Crystal  System  Theory  Remark  Br 3d5/2 binding energy shift relative to Br bonded to H in gas-phase HBr [eV]  Initial-state contribution to the bromine 3d5/2 chemical shift from bromine bonded to hydrogen in HBr vapour [eV]  Electronic relaxation part of the bromine 3d5/2 XPS shift, referenced to Br attached to H in HBr vapour [eV]
hydroxylated m-HfO2(-111) termination (per nm²: 2.3 terminal OH, 2.3 μ-OH, 2.3 H2O)  Br atom (bonded to Hf of the surface; accepting 2 H bonds from O) of reacted HBr (split into Br (on Hf) and H (on O)), adsorption density 0.76 nm⁻²  r2SCAN ΔSCF on r2SCAN+rVV10 geometries  not checked against measurements; other products may be lower  -4.06  -1.76  -2.30